First-principles data

r2SCAN+rVV10 run on a-SiO2 (4.1 Si-CH3/nm²), O atom (in a molecule with no bond to the surface; bonded to C) of intact adsorbed CF3COOH, coverage = 0.69/nm2 (remark: one small patch, and a learned potential made the glass) finished: bond length O-C = 1.20 Å, height above the adsorbate-free surface's top heavy atom = -1.7 Å
r2SCAN+rVV10 run on hydroxylated α-Al2O3(0001) slab carrying 15.3 bridging OH groups per square nanometer of surface, O atom (in C3H8AlO2; bonded to C and Al; accepting an H bond from O) of the adsorbed product of the step O-AlMe(OiPr)* + H2O → O-Al(OH)(OiPr)* + CH4 (earlier: AlMe2(OiPr) monomer binds at O-H and loses Me as CH4), coverage = 0.73/nm2 (remark: the product may have lower forms) finished: bond length O-C = 1.40 Å, bond length O-Al = 1.81 Å, hydrogen-bond length from H to its acceptor (accepted from O) = 1.71 Å, height above the adsorbate-free surface's top heavy atom = 2.1 Å
r2SCAN+rVV10 run on Mo(110)-(2×1) with 0.5 ML of O in threefold hollow sites, O atom (in CH3O; bonded to C, and to 3 Mo of the surface) of the adsorbed product of the step MeOH → OMe* + H* (MeOH dissociates at a bond to H), coverage = 0.89/nm2 (remark: the product may have lower forms) finished: bond length O-C = 1.44 Å, shortest bond length O-Mo (to the surface) = 2.08 Å, longest bond length O-Mo (to the surface) = 2.22 Å, height above the adsorbate-free surface's top heavy atom = 0.3 Å